Simulation summary

When Os_1 on Cu(111) is calculated with r2SCAN+rVV10, the nearest-neighbour distance to Cu at the preferred adsorption site is 2.35 angstrom, the adsorption height at the most stable site, measured from the clean surface's topmost atom is 1.78 angstrom, the net atomic charge from Bader analysis at the most stable site is -0.15 e, the Hirshfeld spin moment (absolute value) of the adsorbed atom at its global-minimum adsorption site is 2.58 μ_B and the E_hcp − E_fcc is 0.016 eV.